Calculated properties

## CuPdHf (I4mm)
the Boltzmann equation for a metal (r2SCAN, scaled by Ziman's formula, with PBEsol's spin-orbit correction) results
Ziman resistivity ρe-ph at T = 77 K (r²SCAN plus SOC correction, if any): 3.19 uOhm cm

## ReZrSi (P-62m)
the Boltzmann equation for a metal (r2SCAN, scaled by Ziman's formula, with PBEsol's spin-orbit correction) results
Ziman resistivity ρe-ph at T = 77 K (r²SCAN plus SOC correction, if any): 6.61 uOhm cm

## Au2Ca (Imma)
the Boltzmann equation for a metal (r2SCAN, scaled by Ziman's formula, with PBEsol's spin-orbit correction) results
Ziman resistivity ρe-ph at T = 77 K (r²SCAN plus SOC correction, if any): 3.09 uOhm cm

## Bi3Sc4Te (Pmm2), spin-orbit: if heavy
the Boltzmann equation for a metal (r2SCAN, scaled by Ziman's formula, with PBEsol's spin-orbit correction) results
Ziman resistivity ρe-ph at T = 77 K (r²SCAN plus SOC correction, if any): 4.00 uOhm cm

## WTiB2 (Amm2)
the Boltzmann equation for a metal (r2SCAN, scaled by Ziman's formula, with PBEsol's spin-orbit correction) results
Ziman resistivity ρe-ph at T = 77 K (r²SCAN plus SOC correction, if any): 0.99 uOhm cm

## AlTaHfC (P-6m2)
the Boltzmann equation for a metal (r2SCAN, scaled by Ziman's formula, with PBEsol's spin-orbit correction) results
Ziman resistivity ρe-ph at T = 77 K (r²SCAN plus SOC correction, if any): 3.66 uOhm cm

## PdSbTe (P2_13), spin-orbit: if heavy
the Boltzmann equation for a metal (r2SCAN, scaled by Ziman's formula, with PBEsol's spin-orbit correction) results
Ziman resistivity ρe-ph at T = 77 K (r²SCAN plus SOC correction, if any): 6.29 uOhm cm

## Bi4Ba10O3 (I4/mmm)
the Boltzmann equation for a metal (r2SCAN, scaled by Ziman's formula, with PBEsol's spin-orbit correction) results
Ziman resistivity ρe-ph at T = 77 K (r²SCAN plus SOC correction, if any): 27.18 uOhm cm

## Mo8Ta (I4/mmm), spin-orbit: if heavy
the Boltzmann equation for a metal (r2SCAN, scaled by Ziman's formula, with PBEsol's spin-orbit correction) results
Ziman resistivity ρe-ph at T = 77 K (r²SCAN plus SOC correction, if any): 0.78 uOhm cm